Computed values

When a silicon vacancy (V(Si)) in PdSi (Pnma, orthorhombic) is calculated with RPBE + transition-state theory with r²SCAN vibrations (remark: the same calculation in r2SCAN missed its lab check on diffusion in compounds), the log10 of the defect diffusion coefficient along the a axis in cm²/s at 300 °C is -10.2.
We ran r²SCAN on r²SCAN+rVV10 geometries on a surface W atom (bonded to 10 W, and to Ta of the adsorbate; level with the adsorbate-free surface's top heavy atom) beside reacted TaCl5 (split into Cl4Ta (on W) and Cl (on W)) on bare (110)-oriented tungsten surface (coverage 0.88 × 10¹⁴ cm⁻²) (remark: other products may be lower) and found that its ground-state q_Bader(W) is -0.08 e and its Bader charge on core-ionised W, counting the hole's positive charge is -0.72 e.